Computed values

Calculations on Pb_As in As2O3 (space group No. 5) (substituted fraction x = 1/12) with r²SCAN+rVV10 (remark: doubtful: it includes the strain energy of another functional's geometry) yield a substitution energy of 1.51 eV.
Calculations on PtNi2Cu3 (space group No. 6) with DFT (PBEsol) yield a volume of 11.7 Å³/atom.
With DFT-LDA, we obtain for N substituting for C in Y6In2C (space group Fm-3m) (1 in 4) a density of states within about 0.4 eV of the Fermi level of 0.704 states/eV per atom.
Calculations on Na2LiTlCl6 (space group No. 146) with r2SCAN meta-GGA (remark: doubtful) yield a computed widest gap near the Fermi level of 3.943 eV.
Calculations on As_Ir in Cu3Au-type VIr3 (4.17% As doping) with MVS yield a density of states within about 0.4 eV of the Fermi level of 0.728 states/eV per atom.
With r²SCAN+rVV10, we obtain for Ni substituting for Pt in Ir2Pt (space group I4/mmm) (1 in 9) a substitution energy of -0.06 eV.
Calculations on FePd2Ni6 (space group No. 12) with EAM (force field) (remark: without LO-TO splitting) yield a highest zone-center phonon frequency of 262 cm-1.
With r²SCAN+D3(BJ)-ATM, we obtain for the (010) surface plane of Ti3Mo5 (space group No. 12) (film thickness 6.7 Å) a work function of 4.71 eV.
With r2SCAN meta-GGA, we obtain for CuAgAs2O4 (space group No. 1) a formation energy of -0.91 eV/atom.
With SCAN+rVV10, we obtain for Tl_Zn in ZnN6 (space group No. 5) (substituted fraction x = 1/4) (remark: doubtful: it includes the strain energy of another functional's geometry) a substitution energy of 2.61 eV.
With DFT (PBEsol), we obtain for the (110) surface plane of δ-LiAlO2 (film thickness 6.9 Å) a surface energy of 2.12 J/m2.
Calculations on the (100) surface plane of SrLaSi4 (space group No. 119) (film thickness 6.6 Å) with HISS+SOC yield a work function of 3.46 eV.
With r²SCAN+rVV10, we obtain for ordered Mg0.4Cd0.6S0.8Te0.2 (space group No. 160) a mean electron effective mass of 0.19 m_e.
Calculations on the (110) surface plane of Heusler MnPd2Sn (film thickness 8.9 Å) with HSE06 hybrid DFT yield a density of states within about 0.2 eV of the Fermi level of 0.333 states/eV per atom and a largest spin moment on one atom of 4.622 μB.
Calculations on neutral In_As (next to 4 Ga) in In4Ga2P3As3 (space group No. 115) (periodic cell with 24 atoms) with DFT (PBEsol) (remark: doubtful) yield a net spin moment of the cell of 0.221 μB and a largest spin moment on one atom of 0.034 μB.
With DFT (PBEsol), we obtain for the (001) surface plane of PdPS (space group No. 198) (film thickness 11.6 Å) a mean distance to the nearest neighbour of 2.203 Å, a distance between the film's outermost nuclei of 9.949 Å and a shortest distance between two atoms of 2.107 Å.